Computed values

According to PBEsol+D3, BiSb3S2Se2Te2 (Cm) (remark: doubtful: it includes the strain energy of another functional's geometry) has an excess enthalpy over a mechanical mixture of C2/m Sb2SSeTe and C2/m Bi2SSeTe of -1.382 meV/atom.